1. GaBP2 (#160), biaxially strained by -1.5% in the (0001) plane: HSEsol calculated smallest valence-to-conduction band gap at the same k-point 2.200 eV